{"compound": "Ag-decorated Σ3(110) twist GB in bcc-Mo", "system": "on Mo sites, solute coverage 4.75 atoms/nm²", "method": "r²SCAN + Landauer transport", "remark": "this method missed its lab check on pure metals' clean boundaries; may not be converged", "specific resistance added to the clean boundary's [fΩ m²]": 0.285, "specific resistance [fΩ m²]": 1.04, "mean electron reflection probability [%]": 54.7, "Landauer conductance per area [×10¹⁵ S/m²]": 0.5239}
{"compound": "Ru-decorated Σ5(001) twist GB in fcc-Ir", "system": "on Ir sites, solute coverage 1.35 atoms/nm²", "method": "LAK + Landauer transport", "remark": "the same calculation in r2SCAN missed its lab check on pure metals' clean boundaries; may not be converged", "specific resistance added to the clean boundary's [fΩ m²]": 0.014, "specific resistance [fΩ m²]": 0.638, "mean electron reflection probability [%]": 55.9, "Landauer conductance per area [×10¹⁵ S/m²]": 0.8775}